crystal  symmetry  theory  remark  result
YAl₂GaN₄ (yttrium aluminum gallium nitride)  #6  DFT (PBEsol)  -  orientationally averaged effective hole mass (harmonic average) 2.284 m0; shear modulus (VRH average) 64.01 GPa; polycrystalline Young's modulus (Hill) 169.9 GPa; νH 0.327; polycrystalline longitudinal elastic wave velocity vl 7.434 km/s
ordered Mg₀.₅Zn₀.₅Hf₀.₅Ti₀.₅N₂  #10  LDA (VWN)  doubtful  orientationally averaged effective hole mass (harmonic average) 0.410 m0
NaAgMgSiTe4  I-4  DFT-LDA  -  orientationally averaged effective hole mass (harmonic average) 0.608 m0
cubic perovskite BaSiO₃  -  DFT (r2SCAN)  doubtful  orientationally averaged effective hole mass (harmonic average) 0.950 m0
Cd4HgSSeTe3  Cm  DFT (r2SCAN)  -  orientationally averaged effective hole mass (harmonic average) 0.402 m0; Γ-point frequency of the computational cell's topmost phonon branch 255.6 cm⁻¹; alloy formation enthalpy from the Cm parent compounds Cd₅SSeTe₃ and Hg₅SSeTe₃ -10.82 meV per atom
AgCuIn₂SeS₃  #1  DFT (r2SCAN)  -  orientationally averaged effective hole mass (harmonic average) 0.258 m0; Γ-point frequency of the computational cell's topmost phonon branch 310.7 cm⁻¹; alloy formation enthalpy from the I4̄ parent compounds AgCuIn₂Se₄ and AgCuIn₂S₄ 1.886 meV per atom
Be2Zn3CdSe2S2Te2  P1  DFT (PBEsol)  doubtful  orientationally averaged effective hole mass (harmonic average) 0.513 m0
BaSn₂S₃ (barium tin sulfide)  #164  DFT (PBEsol)  -  orientationally averaged effective hole mass (harmonic average) 0.344 m0
LaPdSb (lanthanum palladium antimonide)  #216  DFT-LDA  -  orientationally averaged effective hole mass (harmonic average) 0.189 m0; shear modulus (VRH average) 38.17 GPa; polycrystalline Young's modulus (Hill) 100.9 GPa; elastic constant C11 163.9 GPa; elastic constant C12 59.56 GPa
ordered Ga₀.₅Al₀.₅As₀.₅Sb₀.₅  #156  r2SCAN+D4  -  orientationally averaged effective hole mass (harmonic average) 0.171 m0
Pb₄AtI₇  #8  r2SCAN+rVV10  -  orientationally averaged effective hole mass (harmonic average) 0.877 m0; Γ-point frequency of the computational cell's topmost phonon branch 125.3 cm⁻¹; alloy formation enthalpy from the P63mc parent compounds PbAt₂ and PbI₂ 0.262 meV per atom
ordered Bi₂Se₀.₅S₁.₅Te  #6  HSE06+D3(BJ)  doubtful  orientationally averaged effective hole mass (harmonic average) 0.270 m0
SrZnSb  C2/m  DFT-LDA  -  orientationally averaged effective hole mass (harmonic average) 0.340 m0; shear modulus (VRH average) 19.33 GPa; polycrystalline Young's modulus (Hill) 51.67 GPa; νH 0.336; polycrystalline longitudinal elastic wave velocity vl 3.743 km/s
BaMgAsCl  #129  DFT (PBEsol)  doubtful  orientationally averaged effective hole mass (harmonic average) 1.704 m0
CdMg₂Se₂Te  #36  DFT-LDA  -  orientationally averaged effective hole mass (harmonic average) 0.369 m0
ordered Cs₁.₅K₀.₅AuP  #6  DFT (r2SCAN)  -  orientationally averaged effective hole mass (harmonic average) 1.298 m0